Calculated properties

AlBN2 (#156)
functional: HSE06
theoretical bandgap: 5.6 eV